DFT results

r2SCAN gives an O atom (neighbours Ga at 1.84 Å (which has 4 O), Zn at 1.99 Å (4 O), Zn at 2.04 Å (4 O); 1.84 Å from the defect) at an O vacancy holding one H (charge +1; as H on metal; the missing O was bonded to 1 In and 2 Zn; nearest metals Zn at 1.8 Å, In at 2.2 Å, Zn at 2.3 Å, In at 2.8 Å and Ga at 3.1 Å) in a-InGaZnO4 cooled at a rate of 270 × 10¹² K/s (remark: such values missed their lab check; a learned potential made the glass; includes a lasting rearrangement of the glass; the sign means little, as η is near 1) a ¹⁷O quadrupolar coupling constant C_Q of 2.69 MHz and a η (EFG) of 0.92.